Calculated properties

At the mBEEF level, ScLaSe2 (R3m) shows a calculated band gap of 0.00 eV.
According to HISS, In2Al2NP3 (Pmm2) (+1.5% uniaxial strain along [010]) has a calculated band gap of 1.18 eV.
According to AM05, Co6ZnGaSn4 (P6/mmm) (on the lattice of Co6ZnGaGe4) has a calculated band gap of 0.00 eV.
At the BLYP level, YK2O6I (Fm-3m) shows a calculated band gap of 1.69 eV.